First-principles data

Task: estimate the r²SCAN+rVV10 result for C₇H₅CuN₅O₃ [P1̄, triclinic].
Answer: [11̄0]-direction electron mass 50 m_e